Simulation summary

CuAu-ordered AlGaAs2 (space group P-4m2) / r2SCAN meta-GGA (remark: doubtful: it includes the strain energy of another functional's geometry) / mixing enthalpy with respect to F-43m AlAs and F-43m GaAs: 3.460 meV atom⁻¹